DFT results

## brownmillerite Sr2In2O5 (Ima2), (011) surface
GGA-PBEsol results
E_surf: 1.10 J/m^2

## zinc-blende BePo (F-43m)
Boltzmann equation in r²SCAN+rVV10 results
proportion of κL due to wave-like phonon tunnelling at 300 K (Boltzmann equation, r2SCAN): 0.00 %
ratio of largest to smallest principal lattice thermal conductivity at 300 K from the phonon Boltzmann equation at the r²SCAN level: 1.00
smallest eigenvalue of the κL tensor at 300 K (r2SCAN-BTE): 53.77 W/m·K
mean ratio of phonon line width to phonon frequency at 300 K (DFT-BTE, r2SCAN): 0.50 %
average lattice thermal conductivity at 300 K (r2SCAN+rVV10): 53.77 W/m·K

## Ir2Si (Pnma, #62)
Meep, on r²SCAN results
wire-grid polarizer extinction ratio at 248 nm: 36.4 dB
TM transmittance of the wire-grid polarizer at 248 nm: 43 %

## Sr6SnO8 (Fm-3m)
r²SCAN results
shear modulus G: 55 GPa
elastic modulus: 139 GPa

## LiZn2InS4 (I-42m)
r²SCAN+rVV10 results
shear modulus G: 25 GPa
elastic modulus: 66 GPa

## CaGaP (Pna21, #33)
r²SCAN results
formation energy from the elements: -0.94 eV per atom

## 1T-Li2NiO2
Boltzmann equation in r²SCAN+U results
relative contribution of phonon coherences to the lattice thermal conductivity at 300 K (BTE, r2SCAN+U): 2.69 %
average frequency-normalised phonon broadening at 300 K from r2SCAN+U Boltzmann transport calculations: 1.87 %

## AgMg2GaSe4 (I-42m, #121)
AMSET without the carriers' screening of phonons (r²SCAN's bands fitted to HSE06's, with spin-orbit coupling) results
relative contribution of polar optical phonons to hole scattering in the pure crystal at 900 K: 94 %
ratio of the maximum p-type power factor along the best axis to the worst-axis power factor at the same carrier concentration (AMSET, 900 K): 1.7
maximum p-type power factor along the best axis at 900 K from AMSET: 6.3 μW/(cm K²)
p-type conductivity at p = 10¹⁹ cm⁻³ and 900 K (AMSET): 2 S/cm
AMSET carrier mobility at a p-type doping level of 10¹⁹ cm⁻³ and T = 900 K: 1 cm2/V·s